HgCdAsI [Pmma, No. 51] by r²SCAN+rVV10 -> density 6.48 g/cm³, energy above competing phases 16 meV/atom, cohesive energy 1.95 eV/atom
defect pyrochlore potassium tantalate by r²SCAN -> calculated band gap 3.87 eV [expt.: band gap 4.6 eV (powder)]
MoRhAs [Pnma, No. 62] by r²SCAN -> density 10.30 g/cm³, energy above competing phases 108 meV/atom, cohesive energy 4.92 eV/atom, states at Fermi level 0.40 per eV per atom
Ba₆Dy₃GaO₁₂ [P2/c, No. 13] by HSE06 (remark: 4f levels left out) -> calculated band gap 4.74 eV
Li₂CoMnO₄ [P1, No. 1] by r²SCAN+U -> density 4.61 g/cm³
CaThF₆ [P2₁/m, No. 11] by r²SCAN -> volume 13.2 Å³/atom
thallium tantalum selenide [P4̄3m, No. 215] by r²SCAN -> volume 61.5 Å³/atom
CsLiCd₃O₄ [Cm, No. 8], gap: HSE06, wavelength: 450, thickness: 500 by r²SCAN -> calculated Kane energy of the transition across the least direct gap 0.09 eV